When a neutral In vacancy (next to 1 Co and 8 In) in CoIn8 in P31m (27-atom cell) is calculated with LDA, the average DOS within approximately ±0.4 eV of the Fermi level is 0.589 states/eV per atom.
We ran HSE06 on BaMgAgGe$_{2}$ in I-4m2 and found that its average DOS within approximately ±0.4 eV of the Fermi level is 0.233 states/eV per atom.
We ran r2SCAN+D3(BJ) on Bi$_{Se}$ (site 1 of 4) in VSe$_{2}$ in P-6m2 (1 in every 24 substituted) and found that its average DOS within approximately ±0.4 eV of the Fermi level is 0.369 states/eV per atom, its spin polarisation near the Fermi level is 25.91 %, its total spin moment m$_{s}$ of the cell is 13.01 Bohr magnetons and its largest single-site spin moment (m$_{max}$) is 1.272 Bohr magnetons.
We ran HSE06 on Rh$_{3}$Al$_{2}$Pt$_{22}$ in P1 (pair in the close arrangement) and found that its average DOS within approximately ±0.4 eV of the Fermi level is 0.929 states/eV per atom.
When Sr$_{Ca}$ in Ca$_{2}$MnNi$_{4}$Ge$_{3}$ in C222 (1 in every 6 substituted) is calculated with r2SCAN (remark: not the ground state), the average DOS within approximately ±0.4 eV of the Fermi level is 0.622 states/eV per atom, the spin polarisation near the Fermi level is 0.75 %, the total spin moment m$_{s}$ of the cell is 12.07 Bohr magnetons and the largest single-site spin moment (m$_{max}$) is 3.902 Bohr magnetons.
When neutral H$_{i}$ in BaPdN in P4$_{2}$/mmc (24 atoms per supercell) is calculated with mBEEF, the average DOS within approximately ±0.4 eV of the Fermi level is 0.439 states/eV per atom.
We ran r2SCAN on Sn$_{Ga}$ (site 1 of 3) in FeGa in R-3m (1 in every 13 substituted) and found that its average DOS within approximately ±0.4 eV of the Fermi level is 0.487 states/eV per atom, its spin polarisation near the Fermi level is -59.08 %, its total spin moment m$_{s}$ of the cell is 29.14 Bohr magnetons and its largest single-site spin moment (m$_{max}$) is 2.550 Bohr magnetons.
We ran rMS-RPBEl on Sc$_{Zr}$ (site 3 of 3) in Zr$_{3}$SSe$_{3}$Te$_{2}$ in P3m1 (1 in every 12 substituted) and found that its average DOS within approximately ±0.4 eV of the Fermi level is 0.193 states/eV per atom.
When Sn$_{S}$ (site 2 of 3) in Cu$_{2}$C$_{3}$S$_{3}$ in P-1 (1 in every 12 substituted) is calculated with r2SCAN, the average DOS within approximately ±0.4 eV of the Fermi level is 0.234 states/eV per atom.
We ran LDA on Cd$_{Ti}$ in Ti$_{2}$Ag in I4/mmm (Cd doping level: 5.56%) and found that its average DOS within approximately ±0.4 eV of the Fermi level is 0.839 states/eV per atom.
We ran HSE12 on Pd$_{3}$AgSe$_{6}$ in R3 (remark: doubtful) and found that its average DOS within approximately ±0.4 eV of the Fermi level is 0.291 states/eV per atom.
We ran r2SCAN on Hf$_{Ca}$ (7-fold site) in CaGe$_{2}$ in P-3m1 (1 in every 12 substituted) and found that its average DOS within approximately ±0.4 eV of the Fermi level is 0.274 states/eV per atom.
When Ti$_{7}$CuAl$_{6}$ in P2/m is calculated with r2SCAN+rVV10, the average DOS within approximately ±0.4 eV of the Fermi level is 0.856 states/eV per atom.
When B$_{C}$ in CaC$_{6}$ in P6$_{3}$/mmc (B doping level: 8.33%) is calculated with LDA, the average DOS within approximately ±0.4 eV of the Fermi level is 0.206 states/eV per atom.
We ran HSE06 on Al$_{Ga}$ in Au$_{2}$Ga$_{2}$Sn in P6$_{3}$/mmc (1 in every 12 substituted) and found that its average DOS within approximately ±0.4 eV of the Fermi level is 0.252 states/eV per atom.
We ran r2SCAN+SOC on neutral V$_{Zr}$ (site 2 of 2) in MgZr$_{3}$Pd$_{12}$ in P4/mmm (32 atoms per supercell) and found that its average DOS within approximately ±0.4 eV of the Fermi level is 0.595 states/eV per atom.
When NiTl$_{2}$PbO$_{6}$ in C2 is calculated with HSE06, the average DOS within approximately ±0.4 eV of the Fermi level is 0.127 states/eV per atom.
When TaSnS4 in P21/m is calculated with r2SCAN+rVV10, the average DOS within approximately ±0.4 eV of the Fermi level is 0.250 states/eV per atom.
We ran r2SCAN on Sn substituting for Ga in Hf4GaC2Se in P-6m2 (1 in 4) and found that its average DOS within approximately ±0.4 eV of the Fermi level is 0.230 states/eV per atom.
When Ti$_{7}$WSn$_{2}$C$_{4}$P$_{2}$ in P3m1 (middle one of the dopant pairs) is calculated with HSE06, the average DOS within approximately ±0.4 eV of the Fermi level is 0.315 states/eV per atom.
We ran r2SCAN+D3(BJ) on P$_{S}$ (6-fold site) in ikunolite (Bi$_{4}$S$_{3}$) (1 in every 12 substituted) and found that its average DOS within approximately ±0.4 eV of the Fermi level is 0.150 states/eV per atom.
When tetragonal SrCuO$_{2}$ is calculated with MGGAC, the average DOS within approximately ±0.4 eV of the Fermi level is 0.179 states/eV per atom.
We ran HISS on Ti$_{4}$AgIn$_{3}$ in Fmmm and found that its average DOS within approximately ±0.4 eV of the Fermi level is 0.615 states/eV per atom.
We ran HSEsol on Ga$_{2}$Al$_{2}$N$_{3}$P in R3m and found that its average DOS within approximately ±0.4 eV of the Fermi level is 0.071 states/eV per atom.